Computed values

| formula | symmetry | system | functional | remark | mean electron mass [electron masses] |
|---|---|---|---|---|---|
| Sn2Ge6S3Se5 | - | sheet | r2SCAN | doubtful: it relaxed to a cell whose proportions differ from the given one's by over 8% | 0.34 |
| Zn3F2Br4 | #139 | - | PBEsol | - | 0.25 |
| InScGaN3 | Cm | - | LDA | - | 0.30 |
| PbGe3STe3 | #6 | - | rev-vdW-DF2 | doubtful | 0.49 |
| Al2In3P5 | #160 | - | PBE | - | 0.38 |
| α-germanium monosulfide | - | - | r2SCAN | - | 0.26 |
| Li8Ge2SO7 | #6 | - | PBE | - | 0.55 |
| MoW3Se4Te3S | #6 | - | PBEsol | doubtful | 0.43 |
| InAl5N2P4 | #6 | - | TPSS | - | 0.22 |
| ZnCaSrN2 | #63 | - | r2SCAN | doubtful | 0.40 |
| Li3SbSe3 | #148 | - | LAK | - | 0.67 |
| CsKAgSbCl6 | F-43m | - | PBEsol+D3 | - | 0.35 |
| SnTi3Mg2O10 | #8 | - | r2SCAN | doubtful | 2.76 |
| KH2OCl3 | Pc | - | PBEsol | doubtful | 2.30 |
| SnPb3I8 | #10 | - | PBE+D3 | - | 0.32 |
| Cd2Mg4SSe2Te3 | #8 | - | PBE | - | 0.18 |
| W2SSe3 | #26 | 2D sheet, 1 layer | optB88-vdW | - | 0.35 |
| AlSc2N3 | #36 | - | PBEsol | - | 0.48 |
| Al2B4P5N | #21 | - | r2SCAN+rVV10 | doubtful | 0.35 |
| Zn3Si2GeN6 | C2/m | - | WC | doubtful | 0.41 |
| AlSc3Ga4P8 | #42 | - | SCAN | - | 0.67 |
| lead(II) oxide (PbO) | #31 | 2D sheet, 3 layers | PBE+D3(BJ) | doubtful: the k-points may have missed a band edge, or a crossing of bands | 0.26 |
| SnGe3Se2Te2 | #8 | - | LDA | - | 0.33 |
| Bi2Te2S | #166 | 2D sheet, 3 layers | PBEsol+D3(BJ) | - | 0.08 |
| NaRb3F4 | #221 | - | PBEsol | - | 0.52 |
| Li2AgNaH8N4 | #5 | - | PBE | - | 0.74 |
| Zn2PI | #160 | - | PBE+D3 | - | 0.16 |
| AlInO3 | #146 | - | PBEsol | - | 0.28 |
| MgAg2GeTeS3 | #9 | - | PBEsol | - | 0.16 |
| In2TeSe | R3m | sheet, 2 layers | PBEsol+D3(BJ) | - | 0.14 |
| In2Ga3AlAs5P | Cm | - | rSCAN | - | 0.08 |
| Al10CuLiO16 | #10 | - | PBE+U | - | 0.38 |